[r2SCAN] TiCuB in Cmcm, orthorhombic, -2.25% (001) biaxial strain, out-of-plane dimension fixed: lowest zone-center optical phonon frequency (negative if imaginary) = 196.8 cm-1
[r2SCAN] InAg2Bi in Pmmn, orthorhombic (remark: without LO-TO splitting): top zone-centre optical mode = 164 cm-1
[HSE06] RbKAlF5 in Pmmm, orthorhombic, under +1.5% shear between [010] and [100]: calculated Eg (direct) = 8.495 eV
[WC] YSi2TaO8 in I-4m2: calculated Eg (direct) = 3.545 eV